1. aqueous [Pt(NH2OH)2(H2O)2]²⁺, square planar, singlet, ligand bound by 2 amine N, protonated at O on N ×2; ligand, in any protonation state: hydroxylamine: B3LYP-D4/C-PCM with no outer waters Pt–N coordination bond length for the ligand's amine group 2.022 Å, Pt–OH₂ distance 2.089 Å